Computed values

Formula  Case  Theory  Remark  Result
aluminium nitride  pair made of Al-site Mg and N-site C, lowest-energy configuration for each charge state  DD-r²SCAN  the pair may not be bound; not checked against measurements  double acceptor level (−/2−) above E_v 3.68 eV; pressure dependence of the (-1/-2) level above E_V, d(E_T − E_V)/dP 6 meV/GPa; pressure coefficient of the depth of the (-1/-2) charge transition level below the conduction band edge 38 meV/GPa
gas-phase formation of SiHF3 and CH4 from SiHF2CH3 and HF by protonolysis  -  ωB97M-V//ωB97X-D3(BJ)  -  enthalpy change of the reaction at 298 K -143.8 kJ/mol; ΔG of reaction at 100 °C and 1 bar -138.1 kJ/mol; ΔG of reaction at 200 °C and 1 bar -136.3 kJ/mol; ΔG of reaction at 300 °C and 1 bar -134.2 kJ/mol; ΔG of reaction at 400 °C and 1 bar -131.9 kJ/mol
the aqueous cleavage of the Si-Si bond of SiH(SiH3)2-SiH3 (a cluster model of silicon) by HF  4 further explicit waters, etchant at 1 mol/L, associative path  PBE0-D3(BJ)/SMD//B3LYP-D4  this method missed its lab check  free energy of the pre-reaction complex with respect to the isolated reactants at 25 °C 30.5 kJ/mol; free energy of activation from the separated reactants to the first transition state at 25 °C (Si–F bond formation with 2 hydrogen transfers) 87.9 kJ/mol; ΔG_IM relative to the sum of the isolated reactants (adduct intermediate, T = 25 °C) 82.9 kJ/mol; Gibbs free energy of TS2 (Si–Si cleavage and H transfer) relative to the separated reactants at 25 °C 127.6 kJ/mol; Gibbs free energy of the product complex relative to the separated reactants at 25 °C -8.0 kJ/mol
4H-carborundum  pair made of C-site F and Si-site Al, 4H polytype, charge +1, spin 1/2, on the hexagonal site of Si and the quasi-cubic site of C, about Cs symmetry, nucleus: C with 4 Si at 1.83 to 1.90 Å, 1.83 Å from the atom with the most spin, mean of 2 alike  r²SCAN on HSE06 geometries  this charge is never the stable one  spin density integrated over the atom's Voronoi cell 0.025 electrons
Si2H6* → 2 SiH3* on Si-precovered Ru(10-15) (5.9 Si/nm²)  supercell area of 1.35 nm²  rev-vdW-DF2  this method missed its lab check on clean surfaces' barriers; an adsorbate has partly split; an adsorbed state may be short-lived; it may split as it lands  barrier height from the adsorbed reactant to the transition state 0.22 eV
Si3H8* → SiH3SiHSiH3* + H* on Si-terminated IrSi(011) (b < a < c) with 8.9 Cl nm⁻² preadsorbed  supercell area of 1.57 nm²  rev-vdW-DF2  not checked against measurements; the layer rearranges into a higher form than its reference, and a lower one may exist  reaction energy with each species adsorbed separately -0.85 eV
interstitial O near the interface of amorphous HfO2 on amorphous In3GaZn2O8  5.1 Å into the amorphous HfO2 from interface 1, bonded to 3 Hf + 1 O at charge +2, bonded to 3 Hf at charge -2, Fermi level at the VBM of amorphous In3GaZn2O8, against O2 molecules  HISS  one site in one model; the defect moves or rebonds away from this site; a charge may be bound only by the small cell; not checked against measurements  defect formation energy E_f for q = +1 0.72 eV
amorphous InGaZnO4 (cooled at 3 K/ps)  In atom (bonded to 6 O; 3.79 Å from the defect) at an O vacancy holding one H (charge -1; as H on metal; the missing O was bonded to 3 Ga; nearest metals Ga at 1.7 Å, Ga at 2.0 Å, Ga at 2.2 Å, Ga at 3.0 Å and Zn at 3.3 Å)  DFT (r2SCAN)  such values missed their lab check, which had only other elements; a learned potential made the glass; metals trap two of the electrons, and in HSE06 such forms are almost never as stable as charge +1  ¹¹⁵In C_Q 211 MHz; quadrupolar asymmetry 0.34
pristine RuO2(110) surface  etch step CCl4(g) → CCl3 (on 1 Ru) + Cl (on 1 Ru), where the CCl3 is held only through its Cl, with no bond from its C to the surface (CCl4 breaking its C-Cl bond), 1.18 nm² supercell  RPBE//r²SCAN+rVV10  not checked against measurements; a far lower form of the product probably exists; its electronic state is in doubt; r2SCAN+rVV10's magnetism here may be an artefact  reaction energy ΔE_r from the isolated reactants to the product 0.40 eV
the reaction Mo(CH2CHCH2)4* → Mo(CH2CHCH2)3(CH2CHCH)* + H* on Mo(110) precovered with 9.1 NH per nm²  1.75 nm² cell  harmonic transition-state theory on RPBE//rev-vdW-DF2  the layer has a lower arrangement that the search missed; the layer rearranges into a higher form than its reference, and a lower one may exist; a lower path may have been missed; any barrier to entering the layer is left out; may be too fast, as any rise to the separated fragments isn't counted  log10 γ (reaction probability per gas-phase collision with the surface, no blocking by the layer, 300 °C) -20.5
vacancy-compensated Si-doped Zn0.67Mg0.33O in the layered hexagonal phase, kept flat, with 4.17% Si and 4.17% vacancies per cation site  unstressed, disorder represented by a single Zn28Mg16Si2O48 quasirandom cell  HSE06 on r²SCAN+rVV10 geometries  not checked against measurements  E − E_wz 50.5 meV per formula unit
MgZnO2 (Pmc21) with 12.5% of the Mg sites occupied by Zr (2.6×10²¹ cm⁻³)  chemically ordered alloy, neutral supercell dopants, host r2SCAN lattice constants, m site symmetry, SOC neglected  HSE06 on r²SCAN geometries  not checked against measurements; the host is distorted throughout the cell; another form is close in energy, and other methods may prefer it  calculated Ē_IB − E_VBM of the lowest in-gap impurity band 0.13 eV; calculated onset of the lowest impurity band in the gap relative to E_VBM 0.03 eV; calculated upper edge of the lowest impurity band in the forbidden gap relative to the valence-band top 0.21 eV; filling of the lowest impurity band in the gap 100 %; share on Zr of the lowest impurity band in the gap 0.0 %; percentage of the lowest in-gap impurity band on the neighbors of Zr 3 %
initially bare Au(100), after adsorbing 11.9 S per nm²  1.34 nm² cell  RPBE//r²SCAN+rVV10  a rebuilt layer, which a real surface needn't reach; r2SCAN+rVV10 missed its lab check on level shifts  E_vac − E_F 5.67 eV; Φ(modified) − Φ(unmodified) 0.82 eV
alpha-cristobalite SiO2 (101) surface carrying 4.9 × 10¹⁴ single silanols/cm²  band of the O-H stretch of weakly hydrogen-bonded OH bonded to Si (the lower in wavenumber of 2 such; 4 modes per cell) at the reacting site after the step O-MoOCl3* + NH3 → O-MoOCl2(NH2)* + HCl (earlier: MoOCl4 binds at O-H and loses Cl as HCl), 1.6 nm² surface cell  DFT (PBEsol)  the product may have lower forms  mean bond distance of the stretching bonds 0.984 Å
Al(hfac)I adsorbed on Al/Cu-terminated θ-CuAl2(101)  hfac: hexafluoroacetylacetonate  rev-vdW-DF2  -  minimum bond length from adsorbed-species aluminum to surface copper 2.37 Å; shortest bond between an Al atom of the adsorbate and an Al atom of the surface 2.92 Å; minimum bond length from adsorbed-species oxygen to surface aluminum 1.98 Å; minimum bond length from adsorbed-species carbon to surface aluminum 2.14 Å; d_Al–I of the adsorbed species 2.50 Å; r_max(Al–O), adsorbate-internal bonds 1.87 Å
monoclinic gallia  Ga-site Cd, charge +1, spin 1, on the Ga site with 6 O at a mean 2.00 Å, about Cs symmetry, nucleus: Ga with 6 O at 1.93 to 2.04 Å, 2.01 Å from the atom with the most spin, mean of 2 alike  PBEsol on HSE06 geometries  the isotropic part lacks core polarization  ⁶⁹Ga isotropic hyperfine coupling -21.3 MHz; anisotropic part (A∥ − a_iso)/2 of the ⁶⁹Ga hyperfine interaction 0.20 MHz